Simulation summary

| Formula | Space group | Case | Method | Remark | Result |
|---|---|---|---|---|---|
| TaAsP | Cm | - | PBEsol | - | density of states within about 0.4 eV of the Fermi level 0.119 states/eV per atom |
| CsMnI3 | P63/mmc | neutral Mn vacancy, 30-atom cell | PBEsol | - | net spin moment of the cell 3.002 μB; largest spin moment on one atom 4.538 μB |
| Ag4BrCl3 | Pm-3m | - | TPSS | doubtful: it includes the strain energy of another functional's geometry | energy of mixing from AgCl and AgBr in the Fm-3m structure 4.348 meV/atom |
| SnGeSeTe | Pm | isolated sheet, 1 layer | rev-vdW-DF2 | - | hole mass (harmonic mean over directions) 0.144 m_e |